Calculated properties

crystal	symmetry	case	theory	result
Ni-doped m-ZrO2 (P21/c), 9.38 cat% Ni, with 4.69% compensating O vacancies	-	zero external stress, random alloy modelled by one Zr29Ni3O61 SQS	r2SCAN+rVV10	mean Bader charge of Ni 1.31 e; mean Bader charge of Zr 2.67 e; mean Bader charge of O -1.33 e
orthorhombic nickel monosilicide (NiSi)	Pnma	-	DFT-r2SCAN	mean Bader charge of Ni -0.53 e; mean Bader charge of Si 0.53 e